Task: estimate the rev-vdW-DF2 result for the reaction O2* → 2 O* on Ir(111) precovered with 3.1 acac per nm² (1.61 nm² cell, acac: acetylacetonate) (remark: not checked against measurements; the layer rearranges into a lower form than its reference; an adsorbed state may be short-lived; the layer has a lower arrangement that the search missed; the search may have missed a lower arrangement of the layer).
Answer: ΔE_rxn (species adsorbed separately) -2.22 eV

Q: What does r²SCAN+rVV10//rev-vdW-DF2 give for the reaction AlH(iPr-amd)* → Al(iPr-amd)* + H* on Al/Ni-terminated NiAl(110) (iPr-amd: N,N'-diisopropylacetamidinate) (remark: this method puts whole depositions too far uphill)?
A: The ΔE_rxn (species adsorbed separately) is -0.13 eV.

Q: What does RPBE//r²SCAN+rVV10 give for the reaction O-H* + MoCp2H2 → O-MoH2(C5H5)* + CpH (MoCp2H2 = bis(cyclopentadienyl)dihydridomolybdenum) on TiN(111), with a full layer of O in the places of the next N, and H on one O in three (0.93 nm² cell) (remark: not checked against measurements)?
A: The E(separated products) − E(separated reactants) is 1.20 eV.

Q: What does optB88-vdW//rev-vdW-DF2 give for Si2Cl6* → SiCl2SiCl3* + Cl* on Co-precovered, Si-terminated CoSi2(111) (2.7 Co/nm²) (cell cross-section 1.12 nm^2) (remark: not checked against measurements; an adsorbate has partly split)?
A: The ΔE_rxn (species adsorbed separately) is -1.60 eV.

Q: What does r²SCAN+rVV10//rev-vdW-DF2 give for the dissociation of adsorbed CNH into adsorbed CN and H on the Ni/Si-terminated NiSi(111) surface (remark: not checked against measurements)?
A: The ΔE_rxn (species adsorbed separately) is -0.05 eV.

Q: What does ωB97M-V//r²SCAN+rVV10 give for the reaction triazole* → triazole at a full inhibitor layer of 1,2,4-triazole (bound by triazole + OH* → C2H2N3* + H2O; 2.7 per nm²) on amorphous Al2O3 film surface with an areal OH density of 7.2/nm² (simulation cell cross-section 1.11 nm²) (remark: r2SCAN+rVV10 missed its lab check on layers' densities and losses; one patch of a glass that a learned potential made; the slab has a lower form)?
A: The reaction energy with products adsorbed is 0.51 eV, the ΔE_rxn (separated products) is 1.85 eV and the by-product desorption energy is 1.35 eV.

Task: estimate the RPBE//rev-vdW-DF2 result for the reaction Mo((CH3)3CNH)N* → Mo((CH3)3CN)N* + H* on Mo/N-terminated β-Mo2N(001) (remark: this method puts whole depositions too far uphill; the program warned about an electronic state).
Answer: ΔE_rxn (species adsorbed separately) -0.04 eV

Task: estimate the RPBE//rev-vdW-DF2 result for COOH* → CO2* + H* on Mo(111) (remark: not checked against measurements).
Answer: ΔE_rxn (species adsorbed separately) -1.08 eV

Task: estimate the RPBE//rev-vdW-DF2 result for the elementary step cyclo[C(CHCH2)CHCHCHCH]* ⟶ cyclo[C(CCH2)CHCHCHCH]* + H* on the Ru/Si-terminated (110) facet of RuSi in the CsCl structure (remark: not checked against measurements).
Answer: ΔE_rxn (species adsorbed separately) 0.70 eV

Q: What does RPBE//rev-vdW-DF2 give for surface decomposition of CH3CH2CH* to CH3CH2C* + H* on the Al termination of θ-CuAl2(001) (remark: not checked against measurements)?
A: The ΔE_rxn (species adsorbed separately) is 0.36 eV.

Q: What does RPBE//rev-vdW-DF2 give for CHC(C)CHCHC(a) → CHCHC(a) + CHCC(a) at the Si-terminated NiSi2(111) surface (remark: not checked against measurements; the surface itself rearranges)?
A: The ΔE_rxn (species adsorbed separately) is 0.35 eV.

Task: estimate the RPBE//rev-vdW-DF2 result for Al(CH3)3* → Al(CH3)2* + CH3* on Al/Ir-terminated IrAl(110) (remark: this method puts whole depositions too far uphill; a bond is so stretched that an adsorbate may be little more than its pieces).
Answer: ΔE_rxn (species adsorbed separately) -0.28 eV

Q: What does rev-vdW-DF2 give for splitting of Rh(CH2CHCH2)(CH2CHCH)* into co-products Rh(CH2CHCH2)* and CH2CHCH* on the (211) face of rhodium (remark: this method puts whole depositions too far uphill)?
A: The ΔE_rxn (species adsorbed separately) is -0.04 eV.

Task: estimate the r²SCAN+rVV10 result for the reaction PH2(tBu) → PH(tBu)* + H* (PH2(tBu) = (tert-butyl)phosphine) on amorphous HfO2 film surface with an areal OH density of 6.7/nm² (simulation cell cross-section 1.19 nm²) (remark: not checked against measurements; one patch of a glass that a learned potential made).
Answer: E(adsorbed products) − E(separated reactants) 0.69 eV

Q: What does optB88-vdW//rev-vdW-DF2 give for splitting of RuH2(PF3)* into co-products RuH2* and PF3* on the (0001) face of ruthenium (remark: this method puts whole depositions too far uphill)?
A: The ΔE_rxn (species adsorbed separately) is -0.40 eV.

Task: estimate the r²SCAN+rVV10//rev-vdW-DF2 result for the formation of Al* and CH3CH(CH2)CH3* from Al(CH3CH(CH2)CH3)* over the Al-terminated (110) facet of Al3Ti (remark: this method puts whole depositions too far uphill).
Answer: ΔE_rxn (species adsorbed separately) 0.63 eV

Q: What does HSE06-D3(BJ)//r²SCAN+rVV10 give for the reaction O-H* + HfI4 → O-HfI3* + HI at a full inhibitor layer of acetic acid (bound by AcOH + OH* → C2H3O2* + H2O; 3.4 per nm²), less one molecule per cell, on amorphous SiO2 film surface with an areal OH density of 4.1/nm² (simulation cell cross-section 1.45 nm²) (remark: not checked against measurements; one patch of a glass that a learned potential made; the slab has a lower form)?
A: The E(adsorbed products) − E(separated reactants) is -1.37 eV.

Q: What does rev-vdW-DF2//r²SCAN+rVV10 give for the reaction SiH2I2 → SiH2I* + I* at a full inhibitor layer of aniline (bound by aniline → C6H6N* + ½ H2; 2.0 per nm²), less one molecule per cell, on clean (110) facet of W (simulation cell cross-section 1.48 nm²) (remark: not checked against measurements; other bonds change too)?
A: The E(adsorbed products) − E(separated reactants) is -4.84 eV.

Task: estimate the HSE06-D3(BJ)//r²SCAN+rVV10 result for the reaction N-H* + MoOF4 → N-MoOF3* + HF on OH/NH-covered β-Si3N4(0001), with 6.0 OH nm⁻² and 6.0 NH nm⁻² (simulation cell cross-section 1.50 nm²) (remark: not checked against measurements; other bonds change too; the slab has a lower form).
Answer: E(separated products) − E(separated reactants) 0.04 eV

Q: What does rev-vdW-DF2//r²SCAN+rVV10 give for the reaction BH2* → BH* + H* (decomposition of an adsorbed fragment; the group's H moves to a surface C atom that is bonded to its site) at two bonded surface atoms (Si-BH2 and bare C) on otherwise H-saturated 4H-SiC(11-20) (periodic surface cell, 1.07 nm²) (remark: not checked against measurements; other bonds change too; the initial surface has a lower form; the surface rearranged as it relaxed)?
A: The energy of the products relative to the reactants is -0.01 eV.

Task: estimate the optB88-vdW//rev-vdW-DF2 result for surface decomposition of OSiO* to SiO* + O* on the Si termination of TiSi2(111) in the C54 phase (remark: not checked against measurements).
Answer: ΔE_rxn (species adsorbed separately) 0.17 eV

Task: estimate the RPBE//rev-vdW-DF2 result for the reaction TaNBr3* + H* → TaNBr2* + HBr* on N-terminated ε-TaN(10-11) (remark: this method puts whole depositions too far uphill).
Answer: ΔE_rxn (species adsorbed separately) 2.02 eV

Q: What does r²SCAN+rVV10//rev-vdW-DF2 give for scission of H2O* into OH* and H* on γ-TiAl(110) terminated by Al (remark: not checked against measurements; the slab's lower magnetic state isn't used)?
A: The ΔE_rxn (species adsorbed separately) is -1.32 eV.

Q: What does optB88-vdW//rev-vdW-DF2 give for the reaction cyclo[CH(SiI2)CHCHCHCH]* → cyclo[CH(SiI)CHCHCHCH]* + I* on Si-terminated TiSi(210) (axes b < c < a) (remark: not checked against measurements)?
A: The ΔE_rxn (species adsorbed separately) is -0.07 eV.